Calculated properties

At the r²SCAN, of the electrons alone, at long wavelengths level, ScCoPr₂O₆ in P2₁/c, monoclinic shows a refractive index of 2.341 and a birefringence of 0.026.
At the Boltzmann equation in PET-MAD, on a structure that the potential relaxed and DFT didn't level, inverse perovskite Sr₃SbN (temperature: 300) shows a share of the lattice thermal conductivity that is tunnelling between modes at 300 K by the Boltzmann equation in a learned potential of 8 %, a share of the heat-carrying phonons' scattering that is by four-phonon collisions at 300 K by the Boltzmann equation in a learned potential of 13 % and a free path beyond which half of the heat is carried at 300 K by the Boltzmann equation in a learned potential of 4.1 nm.
At the r²SCAN, for the best-conducting or the mean polarisation level, PdSrN in P4₂/mmc, tetragonal shows an energy of the lowest plasmon for the best-conducting or the mean polarisation of 12.05 eV.
At the DFT (r2SCAN) level, PtY in Pm3̄m, cubic shows a density of 11.17 g/cm³, an energy above competing phases of 77 meV/atom, a cohesive energy of 6.18 eV/atom and a states at Fermi level of 0.50 per eV per atom.
According to DFT (r2SCAN), β-K2SO4-type caesium tetrachlorozincate (window: 120 400) has a strongest Raman line between 120 and 400 cm⁻¹ of 298 cm⁻¹, a scattering efficiency of the strongest Raman line between 120 and 400 cm⁻¹ of 24.4 10⁻⁹ per cm and steradian, a scattering efficiency of all the Raman lines between 120 and 400 cm⁻¹, longitudinal ones aside of 83.3 10⁻⁹ per cm and steradian, a share of the strongest Raman line between 120 and 400 cm⁻¹ in the spectrum's area of 16 % and a highest vibration at Γ, without the longitudinal shift of 303 cm⁻¹.
At the DFT (PBE) level, TiVOs2 in Fm-3m shows a formation energy of -0.4 eV per atom.
At the hybrid DFT (HSE06) level, Mg₄H₇F in Cm, monoclinic shows a computed least direct gap of 5.94 eV and a density of 1.08 g/cm³.
At the DFT (r2SCAN) level, Ag₃O in R3̄, rhombohedral shows a density of 9.23 g/cm³, an energy above competing phases of 43 meV/atom, a cohesive energy of 2.95 eV/atom and a states at Fermi level of 0.15 per eV per atom.
At the DFT (r2SCAN) level, CuPdLi₂H in P4/mmm, tetragonal shows a formation energy of -0.3 eV per atom.
At the hybrid DFT (HSE06) level, beta-platinic oxide shows a formation energy of -0.5 eV per atom. Experiment gives PtO2 (phase not stated) a formation enthalpy of -133.3 kJ/mol.
According to hybrid DFT (HSE06), Li2SrNb2O7 in I4/mmm has a computed least direct gap of 3.53 eV, a density of 4.71 g/cm³ and an energy above competing phases of 10 meV/atom.
According to DFT (r2SCAN), Gd2S3-type scandium sesquioxide in Pnma, orthorhombic has a lattice thermal conductivity in its best direction at 300 K by the Boltzmann equation in r2SCAN of 6.36 W/(m K), a free path beyond which half of the heat is carried at 300 K by the Boltzmann equation in r2SCAN of 3.1 nm, a mean lattice thermal conductivity with one isotope of each element at 300 K by the Boltzmann equation in r2SCAN of 4.09 W/(m K) and a share of the heat-carrying phonons' scattering that is by four-phonon collisions at 300 K by the Boltzmann equation in r2SCAN of 17 %.
According to hybrid DFT (HSE06), TaLiO₂ in P6₃/mmc, hexagonal (remark: without LO-TO splitting) has a highest zone-center phonon frequency of 704 cm⁻¹.
At the DFT (r2SCAN) level, Ti₃B₂C₂ in R3̄m, rhombohedral shows a formation energy of -1.0 eV per atom.
At the hybrid DFT (HSE06) level, BeSO4 in I-4 shows a computed band gap of 9.1 eV.
At the r²SCAN+rVV10 level, ZnCdLi₂ in F4̄3m, cubic shows a computed band gap of 0.0 eV.